Calculated properties

crystal  symmetry  system  method  result
Au1 Si2 Y2 Zn1  P-6m2, No. 187  -  PBEsol  computed band gap 0.00 eV
trigonal BaSi2  P-3m1  at 2 GPa  PBEsol  electronic density of states near the Fermi level (within about 0.2 eV) 0.382 states/eV per atom; G_VRH 43.50 GPa; Young's modulus E in the Hill approximation 107.3 GPa; elastic stiffness constant C11 134.7 GPa; elastic stiffness constant C12 45.18 GPa; elastic stiffness constant C13 42.03 GPa